| formula | symmetry | system | functional | remark | result |
|---|---|---|---|---|---|
| AgAuB2O4 | C2, no. 5 | - | r²SCAN+D3(BJ) | - | ΔE_f -1.54 eV atom⁻¹ |
| (11-20)-oriented InB3N4 surface | P3m1, no. 156 | film 4.1 angstroms in thickness | r²SCAN+SOC | - | electron affinity 4.43 eV |
| Ta2VO6 | P-31m, no. 162 | - | r2SCAN | - | largest atomic spin magnetic moment 2.574 μ_B |
| (100)-oriented ordered Mg0.2Cd0.8Se surface | I-4, no. 82 | film 19.1 angstroms in thickness | r2SCAN | - | E_surf 0.69 J/m² |
| TaRh4Al5 | P4/mmm | Ge substituting for Al (site 1 of 3), 1 in 20 | r2SCAN | - | mean density of states in a window of roughly ±0.4 eV centred on E_F 0.345 states/eV per atom |
| Hf2Nb2CN3 | P2/m, no. 10 | - | HSE06 | - | mean density of states in a window of roughly ±0.2 eV centred on E_F 0.322 states/eV per atom |
| Rb2ZnP2Se6 | P-1, no. 2 | Sb incorporated on the Se sublattice (site 5 of 6), 1 in every 24 substituted | LDA | doubtful: it includes the strain energy of another functional's geometry | substitutional energy 1.66 eV |
| LaYAuZn | P4mm | (110) surface, 10.2 Å film | vdW-DF-C09 | - | WF 2.54 eV |
| LiAg2VS3Se | Cm, no. 8 | - | PBEsol | - | computed bandgap energy 0.60 eV |
| ordered Cd0.6Zn0.4S | Imm2, no. 44 | neutral Cd vacancy (site 1 of 2), supercell of 30 atoms | HSE06 | doubtful: the run may have ended in a false, metastable or unconverged electronic or spin state | computed largest energy gap near the Fermi level 2.385 eV; computed occupied-unoccupied gap 0.000 eV |
| (100)-oriented Cs2NiBr5 surface | I4mm, no. 107 | film 18.8 angstroms in thickness | PBEsol | - | largest atomic spin magnetic moment 0.655 μ_B |
| Hf4Co7Ge6 | Im-3m | Zr substituting for Hf, 1 in 8 | r²SCAN+SOC | - | substitutional energy -0.12 eV |
| BaSrCa2Pt | P4/mmm, no. 123 | neutral interstitial B atom, 30-atom simulation cell, with respect to the elemental phases | rMS-RPBEl | doubtful: it includes the strain energy of another functional's geometry | formation energy E_f 1.55 eV |
| AlB5N6 | P3m1, no. 156 | Si incorporated on the B sublattice (site 3 of 5), x_Si = 20% | WC | - | computed largest energy gap near the Fermi level 1.171 eV; computed occupied-unoccupied gap 0.000 eV |
| Sc2VFeO6 | P2_1/c, no. 14 | - | MACE-MPA-0 (machine-learned potential) | - | volume per atom 10.8 Å³ per atom |
| LaLuTa2O8 | P2, no. 3 | W incorporated on the Ta sublattice (site 2 of 2), 1 in every 4 substituted | HSE06 | - | computed largest energy gap near the Fermi level 2.911 eV; computed occupied-unoccupied gap 2.002 eV; total spin moment per cell 1 μ_B; largest atomic spin magnetic moment 0.727 μ_B |